According to PBEsol, trigonal rhodium aluminide (RhAl) (space group P3m1) (on the lattice of RhCo) has a basal-plane ρλ of 5.411 10⁻¹⁶ Ω m² and a ρ_0λ along c of 14.47 10⁻¹⁶ Ω m².
According to PBEsol, tetragonal NiCu2Zn (space group P4/mmm) (at 3 GPa) has a basal-plane ρλ of 9.346 10⁻¹⁶ Ω m² and a ρ_0λ along c of 18.21 10⁻¹⁶ Ω m².
At the rev-vdW-DF2 level, CoTe2 (space group P-3m1) shows a basal-plane ρλ of 11.92 10⁻¹⁶ Ω m² and a ρ_0λ along c of 27.07 10⁻¹⁶ Ω m².
According to PBE, rhombohedral dititanium nitride (Ti2N) (space group R-3m) has a basal-plane ρλ of 10.14 10⁻¹⁶ Ω m² and a ρ_0λ along c of 7.049 10⁻¹⁶ Ω m².
At the PBE+D3(BJ) level, 1T-palladium ditelluride shows a basal-plane ρλ of 12.06 10⁻¹⁶ Ω m² and a ρ_0λ along c of 13.04 10⁻¹⁶ Ω m².
At the PBEsol level, TiNiSi4 (space group P4/mmm) shows a basal-plane ρλ of 17.33 10⁻¹⁶ Ω m², a ρ_0λ along c of 13.07 10⁻¹⁶ Ω m², a Poisson's ratio (Hill) of 0.229, a polycrystalline longitudinal sound velocity of 8.169 km/s, an isotropic aggregate V_S of 4.842 km/s and an elastic Debye temperature θ_D of 655.7 K.
According to PBE, VC2 (space group P6/mmm) (on the lattice of VB2) has a basal-plane ρλ of 3.703 10⁻¹⁶ Ω m² and a ρ_0λ along c of 3.990 10⁻¹⁶ Ω m².
According to PBEsol, NiAs-type PtBi (space group P63/mmc) has a basal-plane ρλ of 8.796 10⁻¹⁶ Ω m² and a ρ_0λ along c of 11.98 10⁻¹⁶ Ω m².